Compound  Case  Functional  Remark  log10 γ (reaction probability per gas-phase collision with the surface, no blocking by the layer, 300 °C)
reaction MoCp(CO)2(NO)* → Mo(cyclo[CCHCHCHCH])(CO)2(NO)* + H* on Mo(321) precovered with 10.8 H per nm²  periodic surface cell of 1.67 square nanometres  harmonic transition-state theory on r²SCAN+rVV10//rev-vdW-DF2  the same calculation in rev-vdW-DF2 missed its lab check on clean surfaces' barriers; may be too fast, as any rise to the separated fragments isn't counted  0.0